First-principles data

strontium metatantalate in Pnma, No. 62, (201) face, terminated by 2 O over SrO2, from the bulk band edges by HSE06 hybrid DFT => EA 2.35 eV
perovskite MgNi3C, (110) face, terminated by 2 Ni over MgNiC and, on the other side, terminated by MgNiC over 2 Ni by r2SCAN meta-GGA => average surface energy 2.19 J/m², azimuthally averaged mean surface stress (tensile > 0) 2.8 N/m
fergusonite yttrium orthoniobate, N_O, site 8f at 0.25 0.47 0.2 by r2SCAN with HSE06 band edges => emission bandwidth at 300 K for electron capture by a center of charge 0 0.68 eV
CaMgGe2O6 in C2/c, (001) surface, ending in 2 O over O, from the bulk band edges by r2SCAN meta-GGA => ionization potential (IP) 6.49 eV
tetragonal lanthanum orthovanadate, (100) face, terminated by O over LaVO2 by r2SCAN meta-GGA => E_surf 0.52 J/m²
tungstia in Pbcm, No. 57, (010) face, terminated by a half layer of O over a half layer of O and W by r2SCAN meta-GGA => E_SS − E_V (filled surface states) 0.17 eV, average surface stress (f_xx + f_yy)/2 (positive in tension) 1.3 N/m
SrCaSn2O6 in Pmn21, No. 31, (100) face, terminated by 2 O over 2 Sn, from the bulk band edges by HSE06 hybrid DFT => EA 3.29 eV
magnesium orthogermanate in Imma, No. 74, hole self-trapping by r2SCAN meta-GGA => polaron binding energy 0.80 eV, trap level above the valence band edge 2.06 eV, lattice deformation energy 1.26 eV, hopping barrier 0.07 eV
Ba2In5P5 in Pnma, O on P's site, site 4c at 0.38 0.25 0.51 by r2SCAN+rVV10 with HSE06 band edges => ε(+/-) − E_v 0.38 eV, E_c − ε(+/-) 0.48 eV
Sn3TeSe8 in R-3m, No. 166, Se_i, in the growth that favours it most by r2SCAN+rVV10 with HSE06 band edges => energy of formation for net charge +2 with the electron chemical potential at the VBM 1.22 eV, energy of formation for net charge +1 with the electron chemical potential at the VBM 1.26 eV, energy of formation for net charge 0 with the electron chemical potential at the VBM 1.08 eV
SrRuO3 in C2221, (001) surface, ending in SrO over O and Ru and, on the other side, ending in O over Ru by r2SCAN meta-GGA => average surface energy 1.57 J/m², azimuthally averaged mean surface stress (tensile > 0) -0.2 N/m
antiperovskite manganese copper nitride in Pm-3m, No. 221, (110) face, terminated by a half layer of Mn over MnCuN by r2SCAN meta-GGA => E_surf 1.79 J/m²
CdBe2Se3 in Fdd2, No. 43, V_Cd by HSE06 hybrid DFT (remark: further charges may be stable) => ε(2+/0) − E_v 0.31 eV, E_c − ε(2+/0) 3.04 eV, ε(0/2-) − E_v 0.95 eV, E_c − ε(0/2-) 2.39 eV
Sr2TaN3 in Cmc21, No. 36, Li_Sr, in the growth that favours it most by r2SCAN with HSE06 band edges (remark: further charges may be stable) => formation energy ΔE_f with the Fermi level at the center of the bandgap 1.50 eV
2H-molybdenum sulfoselenide in P63mc, No. 186, Se_Mo by r2SCAN+rVV10 with HSE06 band edges (remark: further charges may be stable) => N_unpaired (q = 0) 0.00, N_unpaired (q = -1) 1, N_unpaired (q = -2) 0.00
BiGeTe3 in P-31m, No. 162, (11-26) face, terminated by 1.5 Te (out of BiGeTe3) over Ge0.5Te1.5 (out of BiGeTe3), BiGe0.5Te1.5 (out of BiGeTe3), BiGeTe1.5 (out of BiGeTe3) and BiGeTe3 by r2SCAN+rVV10 => average surface stress (f_xx + f_yy)/2 (positive in tension) 0.1 N/m